Calculated properties

With r2SCAN+rVV10 and r2SCAN, we obtain for Zn2P2S6 (C2/m) an electron polaron coupling constant α of 1.14, an electron polaron binding energy of 31 meV, a conduction-band polaron mass of 0.40 m0, a Fröhlich polaron coupling constant for holes of 1.71, a binding energy of the hole polaron of 47 meV and a hole polaron effective mass of 1.0 m0.
With r2SCAN, we obtain for monoclinic Ba₂Cu₂S₅Zr (C2/m) an electron polaron coupling constant α of 1.71, an electron polaron binding energy of 45 meV, a conduction-band polaron mass of 0.82 m0, a Fröhlich polaron coupling constant for holes of 1.82, a binding energy of the hole polaron of 47 meV and a hole polaron effective mass of 1.0 m0.
Calculations on monoclinic GeN₃P (P2₁) with r2SCAN yield an electron polaron coupling constant α of 1.02, an electron polaron binding energy of 96 meV, a conduction-band polaron mass of 0.62 m0, a Fröhlich polaron coupling constant for holes of 2.53, a binding energy of the hole polaron of 242 meV and a hole polaron effective mass of 5.0 m0.
Calculations on K6Si2O7 (P21/c) with r2SCAN yield an electron polaron coupling constant α of 3.43, an electron polaron binding energy of 158 meV, a conduction-band polaron mass of 1.0 m0, a Fröhlich polaron coupling constant for holes of 15.3 and an effective longitudinal optical phonon frequency of 44 meV.